Calculated properties

Formula, Space group, System, Theory, Remark, Result, experiment
SnAg₃, Pmm2, -, DFT (LDA), doubtful, avg. Fermi velocity vF 9.589 10⁵ m/s, -
InAl4N5, I-4, -, DFT (LDA), -, formation energy from the elements -1.39 eV atom⁻¹, -
GaCd₂CsSe₄, I4̄2m, -, r2SCAN+D4, doubtful, directionally averaged long-wavelength refractive index 2.637, -
PbV₅, Cmmm, -, PET-OMat-S (machine-learned potential), -, lowest zone-centre optic mode frequency (negative when imaginary) 89.91 cm⁻¹, -
NiLaCa₂Sr, P4/mmm, -, MS-B86bl, -, "near-Fermi-level density of states (DOS, window half-width ≈ 0.2 eV) 0.766 states/eV per atom", -
Hf2MnVPt4, Cmmm, -, PET-OMat-S (machine-learned potential), -, formation energy from the elements -0.75 eV atom⁻¹, -
NbLiO₃, P4mm, -, DFT-HSE06, -, computed band gap 3.48 eV, "NbLiO3 (R3c): optical gap = 3.78 eV (single crystal, indirect, non-reduced crystal, optical absorption)"
ScHgZnAl, F-43m, -, DFT-r2SCAN, -, average volume per atom 18.1 Å³ per atom, -
BiScBa₂O₆, R3̄, +2% biaxial strain in the (0001) plane, SevenNet-0 (machine-learned potential), -, elastic strain energy 8.261 meV per atom; average of the two in-plane principal stresses (tension taken as positive) 4.245 GPa, -
HfSiGe₂O₈, Pmmm, -, evGW0@r2SCAN, -, computed band gap 3.97 eV, -
In₂AuPd, P4/mmm, -, DFT-PBEsol, -, bulk elastic modulus 115 GPa, -
CdZnSnO4, Imma, -, revM11, -, computed lowest direct bandgap 7.726 eV, -
MoSi2-type Ti2Pd, I4/mmm, -4.5% biaxial strain in the (100) plane, DFT-HSE06, -, "near-Fermi-level density of states (DOS, window half-width ≈ 0.2 eV) 0.542 states/eV per atom; avg. Fermi velocity vF 5.021 10⁵ m/s; elastic strain energy 54.58 meV per atom; average of the two in-plane principal stresses (tension taken as positive) -11.85 GPa", -
rock-salt ZrP, -, -, DFT-PBEsol, -, bulk elastic modulus 147 GPa, -
zinc-blende CdSe, -, -1.2% biaxial strain in the (110) plane, DFT-HSE06, -, computed lowest direct bandgap 1.489 eV, "unstrained CdSe (sphalerite, F-43m): band gap = 1.7 eV (300 K, direct)"
ordered Hg₀.₈Cd₀.₂Se₀.₂Te₀.₈, R3m, +1.2% shear strain between [11-20] and [0001], DFT-r2SCAN, -, elastic strain energy 0.173 meV per atom; τ 0.136 GPa, -
Pd₂Si, P4/nmm, -, DFT-r2SCAN, -, formation energy from the elements -0.63 eV atom⁻¹, Pd2Si (P-62m): formation enthalpy = -240 kJ/mol (298 K)
Ga₂La₃, I4/mmm, +3% biaxial strain in the (001) plane, SCAN+rVV10, -, "near-Fermi-level density of states (DOS, window half-width ≈ 0.2 eV) 1.184 states/eV per atom; average of the two in-plane principal stresses (tension taken as positive) 0.717 GPa", -
Ca₂SeH₂, P3̄m1, -, DFT (LDA), -, average volume per atom 17.4 Å³ per atom, -
Ni₄CoMn, Pmm2, at 10 GPa, DFT-HSE06, doubtful: the cell isn't fully relaxed, computed band gap 0.00 eV, -
Ga₂CuNaO₄, P6̄m2, -, DFT-PBEsol, -, computed band gap 0.00 eV, -
GaPt₅, Cmmm, -, HSE12s, without LO-TO splitting, ω_max(Γ) 197 cm⁻¹, -
AuNa₃O, Pm3̄m, +2% biaxial strain in the (001) plane, WC, -, elastic strain energy 4.070 meV per atom; average of the two in-plane principal stresses (tension taken as positive) 1.677 GPa, -
Ag₂RhMg₃, P4/mmm, -, vdW-DF, -, average volume per atom 18.1 Å³ per atom, -